First-principles data

SevenNet-l3i5 (machine-learned potential) gives a N dopant on an O site (N$_\text{O}$) in COTi$_2$ (R-3m) (1-in-7 replacement) a substitution energy of 1.58 eV. PET-OMAD-S (machine-learned potential) predicts that Sb substituting for P in Ir2P (Fm-3m) (1 in 8) has a substitution energy of 2.57 eV.